We ran LC-ωPBE-D3(BJ)/SMD//B3LYP-D4 with no outer waters and a literature proton hydration energy on the ionization of [Fe(C₂H₃N₃)(H₂O)₅]²⁺ in water to H⁺ and the conjugate base [Fe(C₂H₂N₃)(H₂O)₅]⁺ (ligand, in any protonation state: 1,2,4-triazole) (remark: the same calculation in ωB97M-V/SMD missed its lab check; the method's mean absolute error on like measurements is 4.1 log units) and found that its acidity constant pK_a at 25 °C is 10.2.